Simulation summary

2×1-reconstructed clean Si(001), reaction Ge2H6(g) → GeH3* + GeH3* (dissociative adsorption; the two halves go to facing atoms of two dimer rows) at whichever two nearby dimer atoms give the lowest path (bare Si and bare Si), 2.36 nm² cell by transition-state theory on RPBE//r²SCAN+rVV10 (remark: r2SCAN+rVV10 missed its lab check on barriers; a state with two lone dangling bonds may have a lower, spin-polarized form) -> log10(rate/s⁻¹) per free site from the gas at 1 Torr, 400 °C -4.8, log10(rate/s⁻¹) per free site from the gas at 1 Torr, 600 °C -3.3, log10(rate/s⁻¹) per free site from the gas at 1 Torr, 800 °C -2.3, log10(rate/s⁻¹) per free site from the gas at 1 Torr, 1000 °C -1.5
(101) surface of α-cristobalite SiO<sub>2</sub> with a single-silanol density of 4.9 nm⁻², etch step (*O)3Si(CF3) + H2O(g) → (*O)2Si(CF3)(OH) + *OH (H2O breaking the Si-O back bond), 1.63 nm² cell by transition-state theory on rev-vdW-DF2//r²SCAN+rVV10 (remark: r2SCAN+rVV10 missed its lab check on barriers; a higher saddle may lie on the way) -> log10(r/s⁻¹) for barrier crossing per vacant site from the gas at 1 Torr and 25 °C -11.6, log10(r/s⁻¹) for barrier crossing per vacant site from the gas at 1 Torr and 250 °C -5.9, log10(r/s⁻¹) for barrier crossing per vacant site from the gas at 1 Torr and 600 °C -2.7, log₁₀ of the surface reaction rate constant k (s⁻¹) from the adsorbed state at 25 °C -8.7, log₁₀ of the surface reaction rate constant k (s⁻¹) from the adsorbed state at 250 °C 0.3, log₁₀ of the surface reaction rate constant k (s⁻¹) from the adsorbed state at 600 °C 5.1
Si(110) surface with its remaining dangling bonds terminated by H, reaction GeH4(g) → GeH3* + H* (dissociative adsorption; GeH3 goes to the Si atom and H to the Ge atom) at two bonded surface atoms (bare Si and bare Ge), 1.25 nm² cell by transition-state theory on RPBE//r²SCAN+rVV10 (remark: r2SCAN+rVV10 missed its lab check on barriers; a lower path may exist; one fragment hasn't reached its own site) -> log10(rate/s⁻¹) per free site from the gas at 1 Torr, 400 °C -3.2, log10(rate/s⁻¹) per free site from the gas at 1 Torr, 600 °C -1.6, log10(rate/s⁻¹) per free site from the gas at 1 Torr, 800 °C -0.6, log10(rate/s⁻¹) per free site from the gas at 1 Torr, 1000 °C 0.1